| Formula | System | Method | Computed max. energy gap near E$_F$ [eV] | Computed electronic gap between occupied and empty levels [eV] |
|---|---|---|---|---|
| Bi$_2$Sb$_2$Se$_3$Te$_3$ | two-dimensional crystal | HISS | 0.982 | 0.982 |